- FeCoSi (Pnma), at 7.5 GPa: r2SCAN electronic density of states near the Fermi level (within about 0.4 eV) 0.646 states/eV per atom, DOS spin polarization near E_F -43.18 %, largest atomic spin magnetic moment 2.495 μB
- C₁₂H₈Br₂AuN₄ (No. 2), under an applied pressure of 10 GPa: r²SCAN+D3(BJ) (remark: doubtful: the average over energy may be far from the value at the Fermi level itself, and can even change the other way) electronic density of states near the Fermi level (within about 0.4 eV) 0.101 states/eV per atom
- Ni₈B₃C (No. 89), +2.4% isotropic strain within the (110) plane: HSE06 electronic density of states near the Fermi level (within about 0.4 eV) 0.356 states/eV per atom, E(ε) − E(0) 11.86 meV per atom, average in-plane normal stress (+ tensile, − compressive) 9.069 GPa
- Nb₆Au₇ (No. 166), using the Nb₆Ni₇ cell parameters: r²SCAN+rVV10 electronic density of states near the Fermi level (within about 0.4 eV) 0.672 states/eV per atom
- Cd₂SnGeAs₄ (No. 40): vdW-DF-cx electronic density of states near the Fermi level (within about 0.4 eV) 0.202 states/eV per atom
- Fe7Co3PdNi3 (P4mm), +3.6% shear strain between [001] and [100]: PBEsol electronic density of states near the Fermi level (within about 0.4 eV) 0.985 states/eV per atom, DOS spin polarization near E_F -45.53 %, largest atomic spin magnetic moment 2.773 μB, E(ε) − E(0) 5.638 meV per atom, σ_shear 4.367 GPa
- Zr₆Al₂BC (No. 166): PBEsol electronic density of states near the Fermi level (within about 0.4 eV) 0.495 states/eV per atom
- Nb₂Sn₃S₃Se₇ (No. 156): rev-vdW-DF2 electronic density of states near the Fermi level (within about 0.4 eV) 0.351 states/eV per atom
- W₃NbS₆Te₂ (No. 44): rVV10 electronic density of states near the Fermi level (within about 0.4 eV) 0.358 states/eV per atom
- Y₅ScSb₆ (No. 12), -1.5% isotropic strain within the (001) plane: HLE17 electronic density of states near the Fermi level (within about 0.4 eV) 0.128 states/eV per atom
- α-Ti₃AlC₂, -3% biaxial strain parallel to (11-20), zero out-of-plane strain: TM electronic density of states near the Fermi level (within about 0.4 eV) 0.299 states/eV per atom, E(ε) − E(0) 33.52 meV per atom, average in-plane normal stress (+ tensile, − compressive) -14.76 GPa
- Ba₂MnNbO₆ (No. 225), ferromagnetic (111) sheets with alternating magnetization: PBEsol electronic density of states near the Fermi level (within about 0.4 eV) 0.289 states/eV per atom, largest atomic spin magnetic moment 3.481 μB, energy relative to the FM-initialized state 146.5 meV per Mn atom
- Zn₈Se₅STe₂ (No. 22): PBEsol electronic density of states near the Fermi level (within about 0.4 eV) 0.319 states/eV per atom
- Hf4AlC3 (P63/mmc), -1% biaxial strain in the (11-20) plane: MS-PBEl electronic density of states near the Fermi level (within about 0.4 eV) 0.214 states/eV per atom
- Fe₉Co₂Pd (No. 123): HSE06 electronic density of states near the Fermi level (within about 0.4 eV) 0.312 states/eV per atom, DOS spin polarization near E_F -33.09 %, largest atomic spin magnetic moment 3.169 μB
- Ga₂Al₆N₄Sb₃As (No. 8): r2SCAN electronic density of states near the Fermi level (within about 0.4 eV) 0.228 states/eV per atom